Simulation summary

TlInSe2 (R-3m), (0001) surface | r²SCAN+rVV10 | ionization energy: 4.21 eV
Mn7F16 (11-23) (#148) | r²SCAN+U | ionization energy: 6.63 eV
Hg3BeTe4 (001) (#121) | r²SCAN+rVV10 | ionization energy: 5.09 eV
RbK2Ag3Sb2 (0001) (#166) | r²SCAN+rVV10 | ionization energy: 2.98 eV
alpha-quartz SiO2 (P3221), (01-11) surface | r²SCAN+rVV10 | ionization energy: 8.34 eV; vs experimental value: SiO2 (amorphous): ionisation energy 9.4 eV
LaZn3As3 (100) (#62) | r²SCAN+rVV10 | ionization energy: 4.60 eV
Li3TbTe3 (0001) (#148) | r²SCAN+rVV10 (remark: 4f levels left out) | ionization energy: 4.77 eV
CaRh2O4 (100) (#62) | r²SCAN+rVV10 | ionization energy: 2.39 eV
BeAlH5 (P21), (101) surface | r²SCAN | ionization energy: 7.36 eV
SrMgO2 (101) (#62) | r²SCAN | ionization energy: 4.04 eV
Cd2ZnTe2Se (100) (#36) | r²SCAN+rVV10 | ionization energy: 5.68 eV
CaH2 (111) (#225) | r²SCAN | ionization energy: 4.09 eV
LaMoO4 (010) (#15) | r²SCAN | ionization energy: 3.87 eV
ZnBe2Te3 (010) (#9) | r²SCAN+rVV10 | ionization energy: 5.44 eV
rocksalt NaCl (100) | r²SCAN | ionization energy: 7.01 eV; vs experimental value: NaCl (Fm-3m): ionisation energy 8.54 eV (photoelectric threshold)
ordered GaSb0.5P0.5 (110) (#122) | r²SCAN+rVV10 | ionization energy: 5.10 eV